Computed values

crystal; method; remark; log10 of the forward rate constant in s⁻¹ (200 °C); log10 of the forward rate constant in s⁻¹ (300 °C); log10 of the forward rate constant in s⁻¹ (400 °C); log10 of the backward rate constant in s⁻¹ (300 °C, per site at unit coverages)
decomposition of MoNCl* to MoCl* + N* on the Mo/N-terminated (001) surface of β-Mo2N; harmonic transition-state theory on optB88-vdW//rev-vdW-DF2; "the same calculation in rev-vdW-DF2 missed its lab check on barriers; the surface itself rearranges"; 3.9; 5.5; 6.6; 8.3